Simulation summary

| Formula | Space group | Theory | Energy relative to the trigonal prismatic (2H) structure [meV/atom] | Shear modulus (Hill average) [GPa] | Young's modulus (Hill average) [GPa] | Poisson's ratio (Hill average) | measured |
|---|---|---|---|---|---|---|---|
| 3R-WS2 | R3m, #160 | DFT-LDA | 1.49 | 54.45 | 130.7 | 0.200 | WS2 (P63/mmc): Young's modulus = 302.4 GPa (monolayer) |